Computed values

(010)-oriented CeLaAl2Si2 surface [Imm2], 4.3 Å slab | PBE | mean distance to the nearest neighbour 2.651 Å | distance between the film's outermost nuclei 2.551 Å | shortest distance between two atoms 2.452 Å
(11-20)-oriented MgZnO2 surface [R3m], 9.8 Å slab | PBE | mean distance to the nearest neighbour 1.945 Å | distance between the film's outermost nuclei 8.203 Å | shortest distance between two atoms 1.868 Å
Fe3CoPdNi [Cm], (010) surface, 7.2 Å film | PBEsol | mean distance to the nearest neighbour 2.424 Å | distance between the film's outermost nuclei 5.581 Å | shortest distance between two atoms 2.375 Å
(010)-oriented ZrTa2C3 surface [Pmmn], 6.8 Å slab | PBE | mean distance to the nearest neighbour 2.197 Å | distance between the film's outermost nuclei 4.713 Å | shortest distance between two atoms 2.082 Å
(11-20)-oriented InGaAl2Sb4 surface [R3m], 4.4 Å slab | PBEsol | mean distance to the nearest neighbour 2.644 Å | distance between the film's outermost nuclei 3.105 Å | shortest distance between two atoms 2.603 Å
(001)-oriented B20 CoSi surface, 11.0 Å slab | PBEsol | mean distance to the nearest neighbour 2.292 Å | distance between the film's outermost nuclei 9.481 Å | shortest distance between two atoms 2.268 Å
(001)-oriented B1 ZrC surface, 14.1 Å slab | PBE | mean distance to the nearest neighbour 2.307 Å | distance between the film's outermost nuclei 11.77 Å | shortest distance between two atoms 2.245 Å
(10-10)-oriented ZrN surface [P63/mmc], 5.5 Å slab | PBEsol | mean distance to the nearest neighbour 2.189 Å | distance between the film's outermost nuclei 3.937 Å | shortest distance between two atoms 2.167 Å
Ga2NP [R3m], (11-20) surface, 3.5 Å film | r²SCAN | mean distance to the nearest neighbour 1.961 Å | distance between the film's outermost nuclei 2.641 Å | shortest distance between two atoms 1.849 Å
1T-CrTe2 [P-3m1], sheet, 4 layers | rev-vdW-DF2 | mean distance to the nearest neighbour 2.684 Å | height between the outermost atoms 21.48 Å | mean spacing of the layers 6.104 Å
δ′-LiAl3 [Pm-3m], (311) surface, 12.1 Å film | PBE | mean distance to the nearest neighbour 2.772 Å | distance between the film's outermost nuclei 11.14 Å | shortest distance between two atoms 2.698 Å
(100)-oriented MgHgZnTe3 surface [Imm2], 6.7 Å slab | PBEsol | mean distance to the nearest neighbour 2.688 Å | distance between the film's outermost nuclei 5.085 Å | shortest distance between two atoms 2.596 Å
(100)-oriented IrGa3 surface [P42/mnm], 9.7 Å slab | PBEsol | mean distance to the nearest neighbour 2.445 Å | distance between the film's outermost nuclei 8.616 Å | shortest distance between two atoms 2.376 Å
(010)-oriented LiCa4GaAs4 surface [Cm], 6.4 Å slab | PBE | mean distance to the nearest neighbour 2.658 Å | distance between the film's outermost nuclei 5.457 Å | shortest distance between two atoms 2.355 Å
(100)-oriented Ru2GeSi surface [P21], 9.6 Å slab | PBE | mean distance to the nearest neighbour 2.450 Å | distance between the film's outermost nuclei 8.157 Å | shortest distance between two atoms 2.392 Å
MgZnF4 [P-421m], (100) surface, 9.5 Å film | PBE | mean distance to the nearest neighbour 1.989 Å | distance between the film's outermost nuclei 9.243 Å | shortest distance between two atoms 1.938 Å
(010)-oriented WMo surface [Cmmm], 4.4 Å slab | PBEsol | mean distance to the nearest neighbour 2.572 Å | distance between the film's outermost nuclei 2.150 Å | shortest distance between two atoms 2.488 Å
(100)-oriented SrRu2As2 surface [I4/mmm], 4.2 Å slab | PBEsol | mean distance to the nearest neighbour 2.523 Å | distance between the film's outermost nuclei 2.806 Å | shortest distance between two atoms 2.355 Å
(11-20)-oriented MgCdS2 surface [P3m1], 6.2 Å slab | PBE | mean distance to the nearest neighbour 2.436 Å | distance between the film's outermost nuclei 4.455 Å | shortest distance between two atoms 2.387 Å
(100)-oriented RhCo surface [Pmmn], 6.5 Å slab | LDA | mean distance to the nearest neighbour 2.419 Å | distance between the film's outermost nuclei 5.078 Å | shortest distance between two atoms 2.347 Å
(110)-oriented ScTaGa2As2 surface [F222], 4.4 Å slab | PBEsol | mean distance to the nearest neighbour 2.554 Å | distance between the film's outermost nuclei 3.057 Å | shortest distance between two atoms 2.483 Å
delta′-Ti2N [I41/amd], (001) surface, 4.4 Å film | PBE | mean distance to the nearest neighbour 2.097 Å | distance between the film's outermost nuclei 2.547 Å | shortest distance between two atoms 2.093 Å
(100)-oriented LiMnAs surface [P4/nmm], 3.8 Å slab | PBEsol (remark: not the ground state) | mean distance to the nearest neighbour 2.397 Å | distance between the film's outermost nuclei 2.300 Å | shortest distance between two atoms 2.317 Å
(001)-oriented Ta3V2C5 surface [Immm], 7.7 Å slab | PBEsol | mean distance to the nearest neighbour 2.116 Å | distance between the film's outermost nuclei 6.093 Å | shortest distance between two atoms 2.047 Å
(100)-oriented orthorhombic TiNiSi surface [Pnma], 6.1 Å slab | PBEsol | mean distance to the nearest neighbour 2.333 Å | distance between the film's outermost nuclei 5.713 Å | shortest distance between two atoms 2.212 Å
(010)-oriented Na6ZnSn2 surface [C2/m], 10.9 Å slab | PBEsol | mean distance to the nearest neighbour 2.916 Å | distance between the film's outermost nuclei 8.464 Å | shortest distance between two atoms 2.553 Å
(111)-oriented Ag surface [Fm-3m], 9.4 Å slab | PBEsol | mean distance to the nearest neighbour 2.848 Å | distance between the film's outermost nuclei 6.961 Å | shortest distance between two atoms 2.843 Å
(010)-oriented In2AlP3 surface [Imm2], 12.2 Å slab | PBEsol | mean distance to the nearest neighbour 2.423 Å | distance between the film's outermost nuclei 10.40 Å | shortest distance between two atoms 2.363 Å
(110)-oriented Li2MgTl surface [Fm-3m], 4.7 Å slab | PBEsol | mean distance to the nearest neighbour 2.947 Å | distance between the film's outermost nuclei 3.352 Å | shortest distance between two atoms 2.938 Å
(001)-oriented AuZr2 surface [I4/mmm], 11.4 Å slab | LDA | mean distance to the nearest neighbour 2.908 Å | distance between the film's outermost nuclei 9.209 Å | shortest distance between two atoms 2.905 Å
(001)-oriented FeCo4 surface [Immm], 6.3 Å slab | PBE | mean distance to the nearest neighbour 2.404 Å | distance between the film's outermost nuclei 4.800 Å | shortest distance between two atoms 2.400 Å
TaAl [R-3m], (10-10) surface, 5.1 Å film | PBE | mean distance to the nearest neighbour 2.723 Å | distance between the film's outermost nuclei 4.241 Å | shortest distance between two atoms 2.673 Å